Computed values

* C in place of Si at the interface of TiN(001) on Si(001), 1.35×10¹⁴ per cm²: DFT-HSE06 (remark: an idealized interface; the same calculation in r2SCAN failed its lab check) segregation energy (from the interior of Si) -0.87 eV